Computed values

r2SCAN+rVV10 run on Ru(0001)-p(2×2)-O (θ = 1/4, hcp sites), C atom (bonded to H and 2 N; C-N 1.34 Å) of intact adsorbed 1,2,4-triazole, surface coverage 0.99 nm⁻² finished: bond length C-H = 1.08 Å, height above the adsorbate-free surface's top heavy atom = 1.9 Å
r2SCAN+rVV10 run on a-HfO2 (6.7 OH/nm²), C atom (bonded to 3 H and Ga; one of 3 alike) of intact adsorbed GaMe3, surface coverage 0.84 nm⁻² (remark: one small patch, and a learned potential made the glass) finished: bond length C-H = 1.09 Å, bond length C-Ga = 1.98 Å, height above the adsorbate-free surface's top heavy atom = -0.1 Å
r2SCAN+rVV10 run on a-SiO2 (4.1 OH/nm²), C atom (in C4H12NSi; bonded to 3 H and C; one of 2 alike) of the adsorbed product of the step O-H* + SiH2(NEt2)2 → O-SiH2(NEt2)* + HNEt2, surface coverage 0.69 nm⁻² (remark: one small patch, and a learned potential made the glass; the surface is metastable, as it has a lower form; the product may have lower forms) finished: bond length C-H = 1.09 Å, bond length C-C = 1.52 Å, height above the adsorbate-free surface's top heavy atom = -0.2 Å
RPBE at r2SCAN's lattice run on α-Al2O3 (space group #167), C–H complex (C_O–H_i), C1 geometry, q = +1 finished: bond length C-H (at the defect) = 1.085 Å
r2SCAN+rVV10 run on clean (100) surface of silicon with p(2×2) ordering of buckled dimers, C atom (in C3H9Si; bonded to 3 H and Si; one of 3 alike) of reacted SiMe3F (split into C3H9Si (on Si) and F (on Si)), surface coverage 0.85 nm⁻² (remark: other products may be lower) finished: bond length C-H = 1.09 Å, bond length C-Si = 1.87 Å, height above the adsorbate-free surface's top heavy atom = 2.8 Å